Simulation summary

Y3AuTe2 in Fddd by r2SCAN+rVV10 -> formation enthalpy -1.34 eV atom⁻¹
ZnAuPd2 in Fm-3m, cubic by DFT (r2SCAN) -> formation enthalpy -0.35 eV atom⁻¹
ZnAgYLa in P4mm, tetragonal by DFT (r2SCAN) -> formation enthalpy -0.32 eV atom⁻¹
Sn2InAg in R3m, rhombohedral by DFT (r2SCAN) -> formation enthalpy 0.12 eV atom⁻¹